tetragonal Mg4Sr (space group P4/nmm, tetragonal), no spin | r²SCAN | calculated E_gap 0.00 eV